Computed values

Crystal	Case	Method	Remark	Φ_bare [eV]
bare Al(111)	ordered monolayer of the carboxylic acid C7HF5O2 (R-COOH → RCOO* + ½ H2, R = pentafluorophenyl), 4.15 molecules per nm², 2 per cell	optB88-vdW on rev-vdW-DF2 geometries	not checked against measurements; noisy by about 0.05 eV	4.21